Calculated properties

amorphous HfO2 with 6.7 OH/nm², reaction C8H17S* + H2O → OctSH + OH* at a full inhibitor layer of 1-octanethiol (bound by OctSH + OH* → C8H17S* + H2O; 4.2 per nm²), 1.19 nm² cell, gas at 10 Pa | transition-state theory on optB88-vdW//r²SCAN+rVV10 (remark: r2SCAN+rVV10 missed its lab check on layers' densities and losses; one patch of a glass that a learned potential made; the loss may only thin the layer) | log10 of the net rate per site in s⁻¹ at 150 °C, ignoring competing reactions: -3.2 | log10 of the net rate per site in s⁻¹ at 250 °C, ignoring competing reactions: 1.2 | log10 of the net rate per site in s⁻¹ at 350 °C, ignoring competing reactions: 2.5 | log10 of the net rate per site in s⁻¹ at 450 °C, ignoring competing reactions: 2.4